Simulation summary

compound  space group  system  functional  remark  a_iso(⁶⁷Zn) [MHz]  b(⁶⁷Zn) (hyperfine convention A∥ = a + 2b) [MHz]
wurtzite zinc oxide  P6_3mc, No. 186  S–N complex (S_O–N_O), charge 0, spin 1/2, about Cs symmetry, nucleus: Zn with 1 N at 1.97 Å and 3 O at 2.00 Å, 1.97 Å from the atom with the most spin  PBEsol on HSE06 geometries  the isotropic part lacks core polarization  -12.3  3.22